Calculated properties

compound & symmetry & case & functional & remark & result \\
\hline
AlHf6O9N3 & R3 & - & HSE06 & - & calculated band gap Eg 4.49 eV \\
In2Al3Sb5 & No. 20 & - & DD-r2SCANH with spin-orbit coupling & - & difference between the lowest direct and fundamental band gaps (E_dir − Eg) in DD-r2SCANH 0.03 eV \\
Mg4Ni6Ge2AsO16 & No. 160 & u: 7.9, double counting: following, bands: r2scan, kelvin: 600, wavelength: 5000 & r2SCAN+DMFT at 600 K with U = 7.9 eV and no U on the anions, paramagnetic & - & lowest DMFT plasmon energy Ep (most conductive polarization or polarization average) 1.31 eV \\
Hf2ZrO3 & No. 189 & temperature: 300 & Boltzmann equation in the hybrid HSE06 & - & phonon ⟨Γ/ω⟩ at room temperature (HSE06, BTE) 0.42 %; proportion of lattice thermal conductivity due to interband phonon tunnelling at room temperature (Boltzmann transport, HSE06) 0.96 % \\
Bi2O5 & No. 15 & - & r2SCAN+rVV10 & - & magnetization M 0.00 μB per atom \\
Hg2Ge2AsP3 & No. 5 & - & r2SCAN & without scattering by electrons & κL along a at room temperature (BTE, r2SCAN) 1.89 W/mK; lattice thermal cond. κ_latt ∥ b (T = 300 K, r2SCAN, Boltzmann eq.) 1.86 W/mK; lattice contribution to the c-axis thermal conductivity at room temperature from Boltzmann transport theory at the r2SCAN level 1.98 W/mK; direction-averaged phonon thermal conductivity of the isotopically pure crystal at room temperature from the Boltzmann transport equation with r2SCAN 1.89 W/mK; r2SCAN Boltzmann-transport lattice thermal conductivity κl along the best-conducting direction at room temperature 2.00 W/mK \\
NaScTi2O6 & P312 & - & PBE0 & - & calculated Eg^dir 5.59 eV; crystallographic density Dx 3.10 g/cm^3 \\
rutile GeO2 & P42/mnm & - & r2SCAN's bands fitted to HSE06's (with spin-orbit coupling) & - & bandgap of the input band structure (HSE06 with SOC) 3.74 eV \\
Ta2Ru4ZnSn & No. 166 & - & HSE06 & - & calculated Eg^dir 0.56 eV; crystallographic density Dx 13.10 g/cm^3; energy above the lowest-energy combination of other phases -137 meV/atom \\
Ag2Sn & No. 164 & - & r2SCAN+rVV10 & - & ΔHf 0.12 eV/atom \\
Au2SnSb & No. 187 & - & G0W0 from r2SCAN & - & G0W0 electron lifetime at 2 eV 11.3 fs; electron inelastic mean free path λ at 2 eV in the G0W0 approximation 13.5 nm; electron inelastic mean free path λ at 5 eV in the G0W0 approximation 1.9 nm; G0W0 hole lifetime at 2 eV 9.4 fs; hole λ_inel (2 eV, G₀W₀) 7.3 nm \\
Li3Y3Te2O12 & No. 230 & - & HSE06 & - & volume per atom 11.5 Å3/atom \\
Ge3SiO8 & P-4 & - & evGW0 & - & calculated band gap Eg 8.14 eV \\
Zn5(NO3)2(OH)8·2H2O & No. 12 & - & r2SCAN+rVV10 & - & ΔHf -1.12 eV/atom \\
LaY3C2S2 & No. 166 & - & HSE06 & - & calculated Eg^dir 0.15 eV; crystallographic density Dx 5.09 g/cm^3; energy above the lowest-energy combination of other phases 72 meV/atom \\
ThCoSb & No. 216 & (110) facet, non-spin-polarized & r2SCAN & - & E_surf 1.18 J m-2 \\